DFT results

* fcc Cu Σ7 (321)[1̄11] symmetrical tilt boundary containing N, preferred interstitial site, areal solute density 1/0.96 nm⁻²: r2SCAN (remark: this method missed its lab check) impurity segregation energy, bulk Cu interstitial site as zero (negative = exothermic segregation) -0.58 eV
* C at the coincidence interface of Cu(111) with W(110), substituting for Cu on the interface plane, one solute atom per 1.11 nm², matched at 10:8 surface cells, rotated by 5.3°, W strained by -0.3% and -2.3%: r2SCAN (remark: not checked against measurements; an idealized interface, with no sites tried inside the W; the solute relaxes over 1 Å off that site) impurity segregation energy, bulk Cu interstitial site as zero (negative = exothermic segregation) -1.14 eV
* C at the coincidence interface of Cu(111) with Si-terminated 3C-SiC(111), most stable interstitial site, one solute atom per 0.72 nm², matched at 13:9 surface cells, rotated by 13.9°, SiC strained by -1.4% and -1.4%: r2SCAN (remark: not checked against measurements; an idealized interface, with no sites tried inside the SiC) impurity segregation energy, bulk Cu interstitial site as zero (negative = exothermic segregation) -0.48 eV
* B at the Cu(111)/α-quartz SiO₂(0001) coincidence interface with O-terminated SiO₂, one solute per 0.66 nm² of interface, lattice-matched at 4:1 surface cells with a 0° twist, mismatch strain of 2.8% and 2.8% taken up by SiO₂: PBEsol (remark: not checked against measurements; an idealized interface, with no sites tried inside the SiO2) minimum segregation energy over all sites, relative to an interstitial site in bulk Cu (negative if bound) -3.26 eV